First-principles data

[DFT (r2SCAN)] Ag3Zn7Ga (space group No. 156): states at the Fermi level = 0.26 per eV per atom
[DFT (r2SCAN)] ScNiPdSi3 (space group I4/mmm): states at the Fermi level = 0.41 per eV per atom
[DFT (r2SCAN)] MnRh2Zn6 (space group C2/m): states at the Fermi level = 0.29 per eV per atom
[DFT (r2SCAN)] Ti3InGa2 (space group No. 123): states at the Fermi level = 0.60 per eV per atom
[r2SCAN+U] CsTl2NpBr8 (space group P2/m): states at the Fermi level = 0.17 per eV per atom
[DFT (r2SCAN)] CaPd3As (space group No. 74): states at the Fermi level = 0.30 per eV per atom
[DFT (r2SCAN)] GdIn3 (space group Pm-3m): states at the Fermi level = 0.46 per eV per atom
[DFT (r2SCAN)] Nb2V4Zn3N3 (space group C2/c): states at the Fermi level = 0.49 per eV per atom
[DFT (r2SCAN)] Fe4Ir5Zn (space group No. 123): states at the Fermi level = 0.25 per eV per atom
[DFT (r2SCAN)] LaAu4Al8Ge (space group No. 139): states at the Fermi level = 0.24 per eV per atom
[DFT (r2SCAN)] Zr2Nb4Al3C3 (space group No. 15): states at the Fermi level = 0.37 per eV per atom
[DFT (r2SCAN)] Au8Ge3Bi3 (space group No. 12): states at the Fermi level = 0.41 per eV per atom